DFT results

1. cubic BaPtAs [P2<sub>1</sub>3, no. 198]: PBE density of states within about 0.4 eV of the Fermi level 0.438 states/eV per atom